First-principles data

(100) CrHfN surface (space group P4/nmm), 9.3 Å slab by MS1 (remark: doubtful) => net moment 0.23 μB/atom
BaPt2Ga2 (space group I4/mmm), neutral Pt-on-Ga antisite, 25-atom cell by HSE06 => density of states within about 0.4 eV of the Fermi level 0.426 states/eV per atom
Cs₂AsBr₅ (space group I4mm), neutral Br monovacancy (site 1 of 2), 32-atom supercell by LDA => net spin moment of the cell 1 μB, largest spin moment on one atom 0.876 μB
InAg₂Sr₅ (space group Fmmm), neutral In monovacancy, 32-atom supercell by vdW-DF3-opt2 => density of states within about 0.4 eV of the Fermi level 0.824 states/eV per atom
(001) AlHf₈ surface (space group I4/mmm), 8.5 Å slab by r2SCAN => work function 3.92 eV
(110) IrTi₃ surface (space group Fm3̄m), 11.0 Å slab by rMS-RPBEl => density of states within about 0.2 eV of the Fermi level 1.604 states/eV per atom
Y2Pd4Sn (space group R-3m) by PET-OMat-S (machine-learned potential) => energy of formation -0.82 eV/atom
VGe2 (space group P6222), (11-20) surface, 8.7 Å film by LDA (remark: doubtful) => density of states within about 0.2 eV of the Fermi level 0.482 states/eV per atom
PdIrSi₂ (space group Pmc2₁) by r2SCAN => volume 14.5 Å³/atom
CmO (space group Fm3̄m) by TM (remark: not the ground state; doubtful) => density of states within about 0.4 eV of the Fermi level 0.494 states/eV per atom, spin polarisation near the Fermi level -41.49 %
HfK₂H₆ (space group P6̄2m) by PET-OMAD-S (machine-learned potential) (remark: without LO-TO splitting) => top optical phonon 1403 cm-1
ZrHfSe₂Te₂ (space group P3̄m1), neutral Zr monovacancy, 48-atom supercell by r2SCAN+D3(BJ) (remark: doubtful: the cell, or its vacuum, may be too small for this result) => mean outward shift of the defect site's first shell of neighbours 0.125 Å, largest shift of a host atom 0.467 Å
zircon-type ScVO4 (space group I41/amd), Pb substituting for Sc, 1 in 6 by r2SCAN => lattice constant a 6.849 Å, lattice constant c 6.171 Å, mean distance from the doped site to its 8 nearest neighbours 2.365 Å, change in volume per atom 2.954 %
PuTe (space group Fm-3m), (110) surface, 6.5 Å film by PBEsol => mean distance to the nearest neighbour 3.054 Å, distance between the film's outermost nuclei 4.521 Å, shortest distance between two atoms 3.019 Å
PtSnTi₂S₈ (space group P3m1), neutral Ti monovacancy (site 1 of 2), 36-atom supercell by r2SCAN+rVV10 => mean outward shift of the defect site's first shell of neighbours -0.063 Å, largest shift of a host atom 0.246 Å
CrPd3Au (space group C2/c), (110) surface, 8.6 Å film by HSEsol (remark: not the ground state; doubtful: it includes the strain energy of another functional's geometry) => surface energy 1.55 J/m2
Ga3Al3N5P (space group Cm) by r2SCAN+D3(BJ)-ATM => calculated widest gap near the Fermi level 0.337 eV, calculated gap between filled and empty levels 0.337 eV
Pd₃Pt₂ (space group I4/mmm), neutral Pd monovacancy (next to 4 Pd and 8 Pt), 25-atom supercell by HSE06 => density of states within about 0.4 eV of the Fermi level 1.118 states/eV per atom
Co₂CaSiP (space group I4mm), neutral Co antisite on the Si site, 25-atom supercell, elemental reference states by TM (remark: doubtful: it includes the strain energy of another functional's geometry) => defect formation energy 2.56 eV
Cu₃Ag₂F₈ (space group C2/m) by r2SCAN => lattice constant a 10.60 Å, lattice constant b 5.865 Å, lattice constant c 5.759 Å, density 5.207 g/cm³, mean distance to the nearest neighbour 1.983 Å, β of the conventional cell 95.92 °
Rh₂UGe₂ (space group P4/nmm) by PBEsol+SOC (remark: not the ground state; doubtful) => net moment 0.25 μB/atom
Al₂Nb₂Hf (space group P4/mbm), Si atom occupying an Al lattice site, on 1 of 12 sublattice sites by PBEsol => density of states within about 0.4 eV of the Fermi level 0.611 states/eV per atom
MnUBa₂O₆ (space group Fm3̄m) by r2SCAN => calculated widest gap near the Fermi level 0.994 eV, calculated gap between filled and empty levels 0.380 eV
(010) Y₆As₅Bi surface (space group C2/m), 18.6 Å slab by r2SCAN => work function 3.69 eV